Compound  Case  Functional  Remark  ZPE-uncorrected reaction energy (electronic energies only) [eV]  Gibbs free energy change at 200 °C for gaseous reactants and products each at 1 bar [eV]  Gibbs free energy change at 300 °C for gaseous reactants and products each at 1 bar [eV]  Gibbs free energy change at 400 °C for gaseous reactants and products each at 1 bar [eV]
reaction Ru(acac)2(CO)2(g) + 2 BH3(g) → Ru(s) + 2 BH2OC(CH3)(CHC(CH3)(O))(g) + 1/4 Hacac(g) + 3/4 CO2(g)  Hacac: acetylacetone (enol), acac: acetylacetonate  rev-vdW-DF2  this method missed its lab check, putting depositions too far uphill  -4.49  -4.15  -4.13  -4.10
reaction MoH2(EtCp)2(g) + 4 CH3CH(CH3)OH(g) → Mo(s) + 4 CH3C(CH3)O(g) + 7 C2H4(g)  -  rev-vdW-DF2  this method missed its lab check, putting depositions too far uphill  5.45  -0.29  -1.36  -2.43
the reaction MoO2Cl2(g) + 3 SiH4(g) → MoSi2(s) + SiCl2(g) + 4 H2(g) + 2 H2O(g)  -  r2SCAN+rVV10//rev-vdW-DF2  this method missed its lab check, putting depositions too far uphill  -1.44  -2.89  -3.22  -3.56
reaction Ti(N(CH3)2)4(g) + 4 SiHCl3(g) → TiSi2(s) + 2 SiCl4(g) + 4 CH3NCH2(g) + 2 H2(g) + 4 HCl(g)  -  optB88-vdW//rev-vdW-DF2  this method missed its lab check, putting depositions too far uphill  8.51  3.39  2.47  1.56
the reaction RhH(PF3)4(g) + 9/2 O3(g) → Rh(s) + 4 POF3(g) + 9/2 O2(g) + 1/2 H2O(g)  -  rev-vdW-DF2  this method missed its lab check, putting depositions too far uphill  -16.31  -18.43  -18.89  -19.33
reaction Ir(CH2CHCHCH2)Cp(g) + 25/2 H2(g) → Ir(s) + 9 CH4(g)  -  rev-vdW-DF2  this method missed its lab check, putting depositions too far uphill  -11.40  -7.41  -6.97  -6.49
the reaction 2 RhAl(s) + [RhCl3]2(g) → 2 AlCl3(s) + 4 Rh(s)  -  r2SCAN+rVV10//rev-vdW-DF2  this method missed its lab check, putting depositions too far uphill  -7.71  -6.30  -6.02  -5.75
the reaction 3 Al(CH3CH(CH2)CH3)3(g) + TaCp(CO)4(g) → Al3Ta(s) + CpH(g) + 4 CH3CH(CH3)CH3(g) + 5 CH3C(CH2)CH3(g) + 4 CO(g)  -  r2SCAN+rVV10//rev-vdW-DF2  this method missed its lab check, putting depositions too far uphill  3.57  -4.00  -5.46  -6.90
the reaction Ni(PF3)4(g) + 2 SiH3Cl(g) → NiSi2(s) + 4 PF3(g) + 2 H2(g) + 2 HCl(g)  -  r2SCAN+rVV10//rev-vdW-DF2  this method missed its lab check, putting depositions too far uphill  2.79  -0.78  -1.44  -2.11
reaction Rh(acac)3(g) + AlI3(g) + 12 H2(g) → RhAl(s) + 15/2 C2H4(g) + 6 H2O(g) + 3 HI(g)  acac: acetylacetonate  rev-vdW-DF2  this method missed its lab check, putting depositions too far uphill  1.52  -0.69  -1.39  -2.04
reaction IrH(PF3)4(g) + SiH3N(CH3)2(g) → IrSi(s) + HN(CH3)2(g) + 4 PF3(g) + 3/2 H2(g)  -  r2SCAN+rVV10//rev-vdW-DF2  this method missed its lab check, putting depositions too far uphill  1.68  -1.70  -2.34  -2.98
the reaction PtSi(s) + Pt(CH3)3Cp(g) → Pt2Si(s) + 9/2 C(s) + 7/2 CH4(g)  -  r2SCAN+rVV10//rev-vdW-DF2  this method missed its lab check, putting depositions too far uphill  -5.93  -7.22  -7.47  -7.70
reaction 8/3 Ti(CH3)Cl3(g) + 10/3 Al(CH3)3(g) → TiAl2(s) + 5/3 TiCl4(g) + 4/3 Al(CH3)2Cl(g) + 10 CH3(g)  -  rev-vdW-DF2  this method missed its lab check, putting depositions too far uphill  16.59  11.52  10.63  9.75
reaction Ru(Me-amd)2(CO)2(g) + 6 AlH3(N(CH3)3)(g) → RuAl6(s) + 6 N(CH3)3(g) + 2 CH3CHNCH3(g) + CH3NCH2(g) + 2 CO(g) + 7 H2(g) + NH3(g)  Me-amd: N,N'-dimethylacetamidinate  r2SCAN+rVV10//rev-vdW-DF2  this method missed its lab check, putting depositions too far uphill  0.34  -7.39  -8.92  -10.46
reaction CoCp(CO)2(g) + 2 Al(CH3)2Cl(g) + 3 H2(g) → CoAl(s) + Al(CH3)Cl2(g) + CH3CHCH2(g) + C2H4(g) + 2 CO(g) + 2 CH3(g) + CH4(g)  -  RPBE//rev-vdW-DF2  this method missed its lab check, putting depositions too far uphill  2.15  0.84  0.53  0.23
the reaction NiCp(NO)(g) + AlI3(g) + 9/2 H2(g) → NiAl(s) + CpH(g) + NH3(g) + H2O(g) + 3 HI(g)  -  optB88-vdW//rev-vdW-DF2  this method missed its lab check, putting depositions too far uphill  -1.51  -1.03  -1.02  -1.00